{"formula": "Y3Mg2Pd2CuAl", "sg": "Amm2", "xc": "r²SCAN", "free-carrier plasma frequency [eV]": 3.63, "rms band velocity at the Fermi level [×10⁵ m/s]": 4.07, "ρλ [×10⁻¹⁶ Ω m²]": 16.5, "minimum plasma frequency [eV]": 2.42, "highest plasma frequency ωp in any direction [eV]": 5.13, "ρ × λ (best axis) [×10⁻¹⁶ Ω m²]": 8.99}
{"formula": "Sc₂ZrCu", "sg": "P4/mmm", "xc": "r²SCAN", "L* (CIELAB colour)": 79, "a* (CIELAB colour)": -3, "b* (CIELAB color)": 3, "chroma (C*ab)": 4}